two-atom system of uncharged Cr and La in free space, state: lowest found, energy reference: free atoms by scalar-relativistic LDA (remark: not checked against measurements) -> two-body interaction energy at 1.3 Å separation 30.24 eV, two-body interaction energy at 1.4 Å separation 16.89 eV, two-body interaction energy at 1.5 Å separation 8.478 eV, two-body interaction energy at 1.6 Å separation 3.288 eV, two-body interaction energy at 1.8 Å separation -1.829 eV, two-body interaction energy at 2 Å separation -3.191 eV
two-atom system of uncharged Na and Ar in free space, state: lowest found, energy reference: free atoms by scalar-relativistic r2SCAN (remark: not checked against measurements) -> two-body interaction energy at 1.5 Å separation 10.36 eV, two-body interaction energy at 1.6 Å separation 7.090 eV, two-body interaction energy at 1.8 Å separation 3.300 eV, two-body interaction energy at 2 Å separation 1.557 eV, two-body interaction energy at 2.2 Å separation 0.764 eV, two-body interaction energy at 2.4 Å separation 0.401 eV
an isolated pair of neutral Cu and Ge atoms, lowest electronic state found, relative to the separate atoms by scalar-relativistic MP2 (remark: not checked against measurements) -> two-body interaction energy at 0.9 Å separation 167.3 eV, two-body interaction energy at 1 Å separation 97.05 eV, two-body interaction energy at 1.1 Å separation 57.70 eV, two-body interaction energy at 1.2 Å separation 34.75 eV, two-body interaction energy at 1.3 Å separation 20.89 eV, two-body interaction energy at 1.4 Å separation 12.29 eV
an isolated pair of neutral Zn and Hg atoms, lowest electronic state found, relative to the separate atoms by scalar-relativistic Hartree-Fock (remark: not checked against measurements) -> two-body interaction energy at 0.35 Å separation 8358.5 eV, two-body interaction energy at 0.4 Å separation 5718.8 eV, two-body interaction energy at 0.45 Å separation 4042.9 eV, two-body interaction energy at 0.5 Å separation 2907.6 eV, two-body interaction energy at 0.6 Å separation 1529.0 eV, two-body interaction energy at 0.7 Å separation 850.7 eV